DFT results

- elementary step PH₂* + * → PH* + H* on CoSi₂(111) with Si termination: harmonic transition-state theory on rev-vdW-DF2 (remark: this method missed its lab check on barriers; the barrier may be too low, as DFT didn't follow the whole path) log10 of the forward rate constant in s⁻¹ (200 °C) 8.6, log10 of the forward rate constant in s⁻¹ (300 °C) 9.4, log10 of the forward rate constant in s⁻¹ (400 °C) 10.0, log10 of the backward rate constant in s⁻¹ (300 °C, per site at unit coverages) 7.1